Computed values

PbZrN$_{2}$ in I-42d, #122 by r²SCANh -> calculated band gap 0.80 eV
Rb$_{2}$GeBr$_{2}$I$_{2}$ in I4/mmm, #139, +2% biaxial strain in the (001) plane by LAK -> calculated minimum vertical band gap 1.688 eV